Computed values

Q: What does r2SCAN+rVV10 give for La$_{2}$Y$_{3}$ScTe$_{6}$ in C2/m?
A: The imaginary part of the interband dielectric function at 3 eV is 2.8 and the imaginary part of the interband dielectric function at 5 eV is 9.5.

Q: What does r2SCAN give for BaCuAsS$_{3}$ in Pbam?
A: The energy offset between the first and second valence bands is 0.00 eV.

Q: What does HSE06 give for Sr4GeBi in C2/c?
A: The theoretical band gap is 0.00 eV.

Task: estimate the r2SCAN+rVV10 result for LaCeO$_{2}$I$_{2}$ in P4mm.
Answer: atomic volume 25.9 Å³/atom

Q: What does r2SCAN give for Hf3Zr3MnSn2 in P-62m?
A: The mean net atomic charge of Hf from Bader analysis is 0.85 e, the mean net atomic charge of Zr from Bader analysis is 0.95 e, the mean net atomic charge of Mn from Bader analysis is -1.91 e and the mean net atomic charge of Sn from Bader analysis is -1.74 e.

Task: estimate the r2SCAN result for Mn$_{2}$FeN$_{2}$ in I4/mmm.
Answer: d$_{NN}$(Fe–N) 1.88 angstrom and d$_{NN}$(Mn–N) 2.08 angstrom

Q: What does r2SCAN give for rock-salt YSe in Fm-3m?
A: The stiffness matrix element C$_{11}$ is 206 GPa, the stiffness matrix element C$_{12}$ is 23.8 GPa and the stiffness matrix element C$_{44}$ is 16.2 GPa.

Q: What does HSE06 give for C13H20Cl2N2Ru in Cc?
A: The theoretical band gap is 4.00 eV.